Ga₇P₃As₃Sb (Cm), neutral missing phosphorus atom (v_P) (site 2 of 3), 42-site supercell, all Δμ = 0 relative to the elemental phases by MS-B86bl (remark: doubtful: it includes the strain energy of another functional's geometry) => E_form 3.18 eV
In₂Ga₃AlSb₆ (Pm), neutral native antimony interstitial (Sbᵢ), 24-site supercell, all Δμ = 0 relative to the elemental phases by r²SCAN => E_form 3.33 eV
ordered YSc₁.₅In₁.₅N₄ (P4̄m2), neutral yttrium-on-indium antisite defect (Y_In) (site 3 of 3), 32-site supercell, all Δμ = 0 relative to the elemental phases by r²SCAN => E_form -4.19 eV
In₅GaSe₄S₂ (P3m1), neutral native gallium interstitial (Gaᵢ), 36-site supercell, all Δμ = 0 relative to the elemental phases by HSE06+D3(BJ) (remark: doubtful: it includes the strain energy of another functional's geometry) => E_form 1.65 eV
Cu2In (Cmcm), neutral Cu-on-In antisite, 36-atom cell, Cu-rich by HSE06 (remark: doubtful: it includes the strain energy of another functional's geometry) => E_form 0.14 eV
ordered Cd₀.₁₂₅Hg₀.₁₂₅Zn₀.₇₅Se (P4̄2m), neutral native selenium interstitial (Seᵢ), 32-site supercell, all Δμ = 0 relative to the elemental phases by r²SCAN => E_form 1.98 eV
Hf₄TaC₃N₂ (Cm), neutral missing nitrogen atom (v_N) (next to 4 Hf and 2 Ta), 30-site supercell, all Δμ = 0 relative to the elemental phases by PBEsol => E_form 2.83 eV
La9Ru4In5 (I4/mmm), neutral In vacancy (8-fold site), 36-atom cell, from the pure elements by vdW-DF-C09 (remark: doubtful: it includes the strain energy of another functional's geometry) => E_form 1.96 eV
MgTiTa2O8 (C2), neutral O vacancy (next to 1 Ta and 1 Ti), 24-atom cell, from the pure elements by HSE06 (remark: doubtful: it includes the strain energy of another functional's geometry) => E_form 5.27 eV
ordered InGaS₁.₅Se₁.₅ (Cm), neutral missing indium atom (v_In) (5-fold site), 30-site supercell, all Δμ = 0 relative to the elemental phases by PET-MAD-S 1.6+D3(BJ) (machine-learned potential) => E_form 2.76 eV
CaPd₂Ag₄ (I4/mmm), neutral native silver interstitial (Agᵢ), 28-site supercell, all Δμ = 0 relative to the elemental phases by PET-MAD-S 1.6 (machine-learned potential) => E_form 2.39 eV
Ta₄CuTe₄Se₄ (I4̄m2), neutral boron in an interstitial position (Bᵢ), 26-site supercell, all Δμ = 0 relative to the elemental phases by optB88-vdW (remark: doubtful: it includes the strain energy of another functional's geometry) => E_form 1.67 eV
spinel HgCr₂Se₄, neutral missing chromium atom (v_Cr), 28-site supercell, all Δμ = 0 relative to the elemental phases by r²SCAN => E_form 4.22 eV
InGeI₃ (Cmcm), neutral missing indium atom (v_In), 30-site supercell, all Δμ = 0 relative to the elemental phases by r2SCAN+rVV10 => E_form 1.22 eV
CdZn2S3 (Cm), neutral S vacancy (site 6 of 6), 36-atom cell, from the pure elements by PBEsol => E_form 2.10 eV
Hf₆Si₂P (P31m), neutral silicon-on-phosphorus antisite defect (Si_P), 54-site supercell, all Δμ = 0 relative to the elemental phases by BEEF-vdW (remark: doubtful: it includes the strain energy of another functional's geometry) => E_form 0.99 eV
Cd₅ZnS₆ (Pm), neutral missing cadmium atom (v_Cd) (site 2 of 5), 24-site supercell, all Δμ = 0 relative to the elemental phases by LDA (remark: doubtful: it includes the strain energy of another functional's geometry) => E_form 4.10 eV
Ti₆CoS₂ (P31m), neutral cobalt-on-titanium antisite defect (Co_Ti) (11-fold site), 27-site supercell, all Δμ = 0 relative to the elemental phases by LDA (remark: doubtful: it includes the strain energy of another functional's geometry) => E_form 1.55 eV
ordered MgRh₂Sn₀.₅Ge₀.₅ (P4/mmm), neutral magnesium-on-tin antisite defect (Mg_Sn), 32-site supercell, all Δμ = 0 relative to the elemental phases by HSE06 (remark: doubtful: it includes the strain energy of another functional's geometry) => E_form -0.47 eV
ordered NaAlS₀.₅Se₁.₅ (C2), neutral missing selenium atom (v_Se) (site 2 of 2), 48-site supercell, all Δμ = 0 relative to the elemental phases by vdW-DF-cx (remark: doubtful: it includes the strain energy of another functional's geometry) => E_form 2.61 eV
Cu6BiO8 (Fm-3m), neutral Cu vacancy, 30-atom cell, from the pure elements by LDA (remark: doubtful: it includes the strain energy of another functional's geometry) => E_form 1.70 eV
BeZnSe₂ (P4̄m2), neutral native beryllium interstitial (Beᵢ), 32-site supercell, all Δμ = 0 relative to the elemental phases by HSE06 (remark: doubtful: it includes the strain energy of another functional's geometry) => E_form 3.85 eV
MgZn3Si2O8 (Imm2), neutral O vacancy (next to 1 Mg, 2 Si and 1 Zn), 28-atom cell, from the pure elements by PBEsol+D3(BJ) (remark: doubtful: it includes the strain energy of another functional's geometry) => E_form 5.95 eV
Sc₆Ru₅Fe (Immm), neutral scandium-on-ruthenium antisite defect (Sc_Ru) (site 2 of 3), 24-site supercell, all Δμ = 0 relative to the elemental phases by LDA (remark: doubtful: it includes the strain energy of another functional's geometry) => E_form 0.64 eV
ordered Ge₀.₇₅Si₀.₂₅ (Pmc2₁), neutral missing silicon atom (v_Si), supercell of 32 atoms, under germanium-rich conditions by r²SCAN => E_form 2.94 eV
K3CuC4N4 (R3c), neutral K interstitial, 48-atom cell, from the pure elements by SevenNet-0 (machine-learned potential) => E_form -0.56 eV
Ta₂CoAl₃ (R3̄m), neutral missing tantalum atom (v_Ta), 24-site supercell, all Δμ = 0 relative to the elemental phases by HSE06 (remark: doubtful: it includes the strain energy of another functional's geometry) => E_form 3.84 eV
Sr₂CuO₂Cl₂ (I4/mmm), neutral missing oxygen atom (v_O), 35-site supercell, all Δμ = 0 relative to the elemental phases by optPBE-vdW (remark: doubtful: it includes the strain energy of another functional's geometry) => E_form 2.88 eV
V₄Cr₃Ga (P4/mmm), neutral chromium-on-gallium antisite defect (Cr_Ga), 32-site supercell, all Δμ = 0 relative to the elemental phases by PET-OMat-S (machine-learned potential) => E_form 0.08 eV
Hf₅TiN₆ (P6̄m2), neutral missing titanium atom (v_Ti), 48-site supercell, all Δμ = 0 relative to the elemental phases by r2SCAN+SOC (remark: doubtful: it includes the strain energy of another functional's geometry) => E_form 4.12 eV
YIn6GaN8 (P-42m), neutral N vacancy (next to 3 In and 1 Y), 32-atom cell, from the pure elements by MACE-MPA-0 (machine-learned potential) => E_form 1.27 eV
ordered W₀.₇₅Mo₀.₂₅ (P4/mmm), neutral oxygen in an interstitial position (Oᵢ), 32-site supercell, all Δμ = 0 relative to the elemental phases by PBEsol => E_form 0.35 eV